{"formula": "HfPt6Al", "sg": "P4/mmm", "xc": "DFT-r2SCAN", "remark": "metallic, and in good metals electrons carry most of the heat", "Pugh ratio (K/G)": 2.55, "longitudinal wave velocity [km s⁻¹]": 4.50, "shear sound velocity [km s⁻¹]": 2.29, "vm [km s⁻¹]": 2.56, "Debye characteristic temperature [K]": 306, "lower limit of lattice thermal conductivity [W/mK]": 0.82}
{"formula": "Hf2NiP", "sg": "P21/m, #11", "xc": "DFT-r2SCAN", "real permittivity ε′ at 633 nm": 2.6, "imaginary relative permittivity (2nk) at 633 nm": 15}
{"formula": "SrCaN2", "sg": "C2/m, #12", "xc": "DFT-r2SCAN", "principal component of the electric field gradient at the strontium site [×10²¹ V/m²]": 4.64, "asymmetry parameter of the electric field gradient at Sr": 0.35, "magnitude of e²qQ/h at the Sr site [MHz]": 34.2, "frequency of the uppermost Sr NQR line [MHz]": 5.65, "principal component of the electric field gradient at the calcium site [×10²¹ V/m²]": 4.03, "asymmetry parameter of the electric field gradient at Ca": 0.76}
{"formula": "SrLaAuTeSe2", "sg": "Cmcm, #63", "xc": "r2SCAN+rVV10", "hole effective mass along a [m_0]": 0.25, "effective mass of holes in the c direction [m_0]": 1.3, "hole mass along the b-axis [m_0]": 9.3}